DFT results

Cs4BiTaH12 in P-3m1 by PBE => E<sub>f</sub> 0.16 eV/atom